According to r2SCAN, CsGaH3 in P-3m1, #164 has a formation enthalpy of -0.27 eV atom⁻¹. At the r2SCAN+rVV10 level, Li2Ni4GeSi in Pmmn shows a formation enthalpy of -0.40 eV atom⁻¹. At the r2SCAN level, GaZr3N3 in Pbcm, #57 shows a formation enthalpy of -1.55 eV atom⁻¹. At the r2SCAN level, Os4ZnAl6Si in C2, #5 shows a formation enthalpy of -0.53 eV atom⁻¹.